DFT results

According to hybrid DFT (HSE06), Te at a substitutional site in Si (charge +1, spin 1/2, about Td symmetry, nucleus: Te with 4 Si at 2.64 to 2.65 Å, part of the defect, 2.64 Å from the atom with the most spin) (remark: probably depends on the cell's size; sensitive to the k-mesh; the isotropic part lacks core polarization; in a test radical the isotropic part was over 25% off the all-electron value) has a principal ¹²⁵Te hyperfine value (smallest in size) of -3645 MHz, a principal ¹²⁵Te hyperfine value (middle in size) of -3645 MHz and a principal ¹²⁵Te hyperfine value (largest in size) of -3645 MHz.